Calculated properties

GeSi2N4 (space group Pm), neutral vacancy on the N sublattice (site 2 of 8), simulation box of 28 atoms by RPBE (remark: doubtful: the moment doesn't fit the electron count, so bands are partly filled on this k-mesh) → total magnetization of the cell 0.586 μB, maximum local spin moment 0.154 μB